Calculated properties

the gas-phase dissociation TaF2(OH) → TaF(OH) + F | B2GP-PLYP-D3(BJ)//ωB97X-D3(BJ) (remark: not checked against measurements; a ground state's spin is unsure) | energy required to break the bond at T = 0 K 6.68 eV
antiparallel bilayer of MoSe2 with its upper layer shifted 1/6 of the cell's long diagonal from AbA AcA stacking, sites lettered from the bottom, anions in capitals, AbA BaB is at 1/3 | r²SCAN+rVV10 (remark: not checked against measurements) | ΔE$_{tot}$ w.r.t. AbA BaB stacking 46.53 meV per unit cell | vertical distance between the nearest atomic planes of adjacent layers 3.594 Å
gas-phase dissociative electron attachment e⁻ + Rh(CO)(CNMe) → Rh(CNMe)⁻ + CO, CNMe: methyl isocyanide | ωB97M-V//ωB97X-D3(BJ) (remark: not checked against measurements; unsure, as CCSD(T) disagrees) | minimum energy thermochemically required for the reaction at 0 K 1.31 eV
(101) surface of α-cristobalite SiO$_2$ with a single-silanol density of 4.9 nm⁻², etch step (*CH2)(*O)2SiF + HF(g) + NH3(g) → (*CH2)(*O)SiF2 + *OH + NH3(g) (HF breaking the Si-O back bond, with NH3 as the proton's relay; CH2 in place of one of the site's O neighbours), cell area 1.63 nm² | rev-vdW-DF2//r²SCAN+rVV10 (remark: not checked against measurements; a lower adsorbed state, with the proton already passed, may exist) | ΔE$_{ads}$ of the co-adsorbed reactant pair (negative if favorable) -1.50 eV
aqueous-phase hydrolysis by H2O of the Si–N bond of the SiO_xN_y model cluster Si(NHSiH$_3$)(OSiH$_3$)(OH)-NHSiH$_3$, associative pathway in pure water, 3 extra explicit H2O | ωB97M-V/SMD//B3LYP-D4 (remark: this method missed its lab check) | electronic energy of the reactant complex relative to the isolated reactants -34.4 kJ mol⁻¹ | TS1 electronic energy relative to infinitely separated reactants (Si-O bond forming, 2 H transfers) 17.8 kJ mol⁻¹ | first-intermediate (adduct) electronic energy relative to the free reactants 12.6 kJ mol⁻¹ | relative electronic energy of TS2 (H transfer, separated reactants as zero) 13.0 kJ mol⁻¹ | ΔE$_{elec}$ of INT2 (adduct) vs. separated reactants -42.4 kJ mol⁻¹ | electronic energy of the silicon–nitrogen bond cleavage transition state (TS3) referenced to the infinitely separated reactants -37.0 kJ mol⁻¹
vacuum-separated HfO$_2$ (011) slab containing 8 cation layers and constructed from the monoclinic structure (space group P21/c), each surface carrying 5 added H$_2$O per 37 Å² | r²SCAN+rVV10 (remark: not checked against measurements) | formation energy relative to monoclinic P21/c bulk and gas-phase H$_2$O at 0 K -237.1 meV per cation
amorphous InGaZnO$_4$ quenched at 3 K/ps, Zn atom (bonded to 4 O; 3.46 Å from the defect) at an O vacancy (charge +2; the missing O was bonded to 2 In and 1 Zn; nearest metals In at 2.2 Å, Zn at 2.5 Å, Ga at 2.9 Å, In at 3.4 Å and Zn at 3.5 Å) | r2SCAN (remark: such values missed their lab check; a learned potential made the glass) | zinc-67 quadrupolar coupling C_Q -29.1 MHz | EFG asymmetry parameter η 0.69
bare Ru(0001), reaction AcOH → C2H3O2* + H* (by C-H scission; AcOH = acetic acid), 1.01 nm² cell, gas at 10 Pa | transition-state theory on rev-vdW-DF2//r²SCAN+rVV10 (remark: this method missed its lab check on sticking probabilities; assumes that the H is carried off) | lg(r$_{net}$ / s⁻¹) per site, competing pathways excluded, T = 150 °C 4.3 | lg(r$_{net}$ / s⁻¹) per site, competing pathways excluded, T = 250 °C 3.5 | lg(r$_{net}$ / s⁻¹) per site, competing pathways excluded, T = 350 °C 2.8 | lg(r$_{net}$ / s⁻¹) per site, competing pathways excluded, T = 450 °C 2.3
CH$_2$CHCC* → CHCHCC* + H* on Al/Ir-terminated IrAl(110) | harmonic transition-state theory on optB88-vdW//rev-vdW-DF2 (remark: the same calculation in rev-vdW-DF2 missed its lab check on barriers) | log10 k$_{fwd}$ (s⁻¹) at 200 °C 9.6 | log10 k$_{fwd}$ (s⁻¹) at 300 °C 10.3 | log10 k$_{fwd}$ (s⁻¹) at 400 °C 10.8 | log10 of the reverse rate constant in s⁻¹ at 300 °C, per site at unit coverages 5.6
elementary step Ta(CH$_3$)$_2$(ad) → Ta(CH$_3$)(ad) + CH$_3$(ad) on ε-TaN(10$\bar{1}$1) terminated by N atoms | harmonic transition-state theory on r²SCAN+rVV10//rev-vdW-DF2 (remark: the same calculation in rev-vdW-DF2 missed its lab check on barriers) | log10 k$_{fwd}$ (s⁻¹) at 200 °C 6.5 | log10 k$_{fwd}$ (s⁻¹) at 300 °C 7.7 | log10 k$_{fwd}$ (s⁻¹) at 400 °C 8.6 | log10 of the reverse rate constant in s⁻¹ at 300 °C, per site at unit coverages 7.3
bare Ir(111) surface, C atom (in C5H5Ru; bonded to H, 2 C and Ru; one of 5 alike) of the adsorbed product of the step RuCp2 → Ru(C5H5)* + C5H5*, coverage 0.98 × 10¹⁴ cm⁻² | RPBE ΔSCF on r²SCAN+rVV10 geometries (remark: not checked against measurements; the product may have lower forms) | C 1s core-level shift (CLS) referenced to C with one H, 2 C and one Ru as neighbors in the free ruthenocene molecule, with the adsorbate-free substrate's work function added -0.15 eV
wurtzite GaN with Ca on 33.3% of the cation sites and Ta on 16.7% of the cation sites, stress-free, one quasi-random Ga24Ca16Ta8N48 cell | r²SCAN+rVV10 | average Born dynamical charge of N transverse to the c axis -2.77 e | average Born effective charge of N along the c axis -2.80 e